r²SCAN predicts that a Mg_Ba center in rhombohedral BaTiO3 (R3m) (1 in 9) has a ΔE_sub of 2.79 eV.
r²SCAN predicts that NiVO4 (Imma) has an a of 5.696 angstrom, a b-axis length of 6.103 angstrom and a c-axis lattice parameter of 6.742 angstrom.
rVV10 gives Mn substituting for Sn in SnSb2Te4 (R-3m) (1 in 4) a M_tot per cell of 5 Bohr magnetons and a highest spin magnetic moment among all atomic sites of 4.322 Bohr magnetons.
PBEsol+DMFT predicts that an Au_Pd center in Ti6PdIn (Pm-3) (1 in 4) has a maximum long-time d-shell magnetic moment in the paramagnetic phase of 0.229 Bohr magnetons and a max. d-shell μ_inst of 1.677 Bohr magnetons.